First-principles data

At the r2SCAN meta-GGA level, Ba₂BN₂H₃ [Cm, #8] shows a density of 4.17 g/cm³, an energy above competing phases of 99 meV/atom and a cohesive energy of 4.14 eV/atom. At the r2SCAN+U level, LaAc₃Fe₄O₁₂ [Pm, #6] shows a density of 8.15 g/cm³. According to r2SCAN meta-GGA, Cr3SnC [Pm-3m] has a density of 7.01 g/cm³, a cohesive energy of 4.21 eV/atom and a states at Fermi level of 0.56 per eV per atom. According to r2SCAN meta-GGA, MnRuAl₂ [Fm3̄m, #225] has a density of 6.42 g/cm³, an energy above competing phases of 34 meV/atom, a cohesive energy of 4.72 eV/atom and a states at Fermi level of 0.42 per eV per atom.